First-principles data

1. orthorhombic Li2O2Pt (No. 71), (001) face: r2SCAN meta-GGA surface energy 0.8 J/m²
2. Mg4Pt2GaSi (P-6m2), (0001) surface: r2SCAN+rVV10 surface energy 1.1 J/m²
3. orthorhombic CaHfO3 (No. 62), (101) face: r2SCAN meta-GGA surface energy 1.4 J/m²
4. rhombohedral O2PrRb (No. 166), (0001) face: r2SCAN meta-GGA surface energy 0.6 J/m²
5. tetragonal Hf2IrN2 (No. 139), (001) face: DFT (PBEsol) surface energy 1.7 J/m²
6. orthorhombic AsMoO6Rb (No. 70), (131) face: r2SCAN meta-GGA (remark: perhaps lowered by a distortion) surface energy 0.4 J/m²
7. orthorhombic Ge2W (No. 62), (113) face: RPBE surface energy 1.4 J/m²
8. trigonal BeCaO2 (No. 152), (11-22) face: r2SCAN meta-GGA surface energy 1.5 J/m²
9. BiMgSe2I (C2/m), (201) surface: r2SCAN meta-GGA surface energy 0.3 J/m²
10. cubic Lu2Mn2O7 (No. 227), (111) face: r2SCAN meta-GGA (remark: may be polar) surface energy 1.6 J/m²
11. orthorhombic Au2Cs3 (No. 62), (001) face: r2SCAN meta-GGA surface energy 0.1 J/m²
12. Sc4TiCo5 (P4/mmm), (001) surface: r2SCAN+rVV10 surface energy 2.3 J/m²
13. orthorhombic Pd4Te (No. 43), (150) face: r2SCAN meta-GGA surface energy 1.1 J/m²
14. rhombohedral B2CaO6Zr (No. 148), (10-17) face: r2SCAN meta-GGA surface energy 0.9 J/m²
15. ZnZrN2 (I41/amd), (101) surface: r2SCAN meta-GGA surface energy 1.2 J/m²
16. Zn16SbSe15 (Cm), (021) surface: DFT (PBEsol) surface energy 0.4 J/m²
17. pyrochlore La2O7Sn2, (210) face: r2SCAN meta-GGA (remark: may be polar) surface energy 1.7 J/m²
18. triclinic K2Mo2O7 (No. 2), (1-10) face: r2SCAN meta-GGA surface energy 0.3 J/m²
19. tetragonal GaInSe4Zn (No. 82), (103) face: r2SCAN+rVV10 surface energy 0.7 J/m²
20. monoclinic Co3SiSn5 (No. 12), (001) face: r2SCAN meta-GGA (remark: perhaps lowered by a distortion) surface energy 1.0 J/m²
21. cubic Al2CNb4 (No. 227), (211) face: r2SCAN meta-GGA surface energy 2.3 J/m²
22. hexagonal Ga2Ge4Mn6Sc (No. 187), (10-10) face: r2SCAN meta-GGA surface energy 1.3 J/m²
23. orthorhombic OS8 (No. 29), (401) face: r2SCAN+rVV10 surface energy 0.2 J/m²
24. T′-CuLa2O4 (No. 139), (101) face: r2SCAN meta-GGA surface energy 0.9 J/m²
25. tetragonal ordered BeCd0.875Zn0.125Sn2P4 (No. 81), (201) face: r2SCAN meta-GGA (remark: may be polar) surface energy 0.9 J/m²
26. rhombohedral MoO6Sc3 (No. 148), (10-11) face: r2SCAN meta-GGA (remark: may be polar) surface energy 1.6 J/m²
27. ZnGa2O4 (R-3), (14-50) surface: r2SCAN meta-GGA surface energy 1.3 J/m²
28. orthorhombic La3Zn11 (No. 71), (100) face: r2SCAN+rVV10 surface energy 1.3 J/m²
29. orthorhombic Ni3Si2 (No. 63), (100) face, spin-paired calculation: r2SCAN meta-GGA surface energy 1.8 J/m²
30. tetragonal CoRu3Sc4 (No. 139), (116) face: r2SCAN meta-GGA surface energy 2.0 J/m²
31. monoclinic Ag2CdS2Se2Si (No. 5), (310) face: r2SCAN+rVV10 surface energy 0.5 J/m²
32. NiAs-type PtSn, (21-30) face: r2SCAN meta-GGA surface energy 1.1 J/m²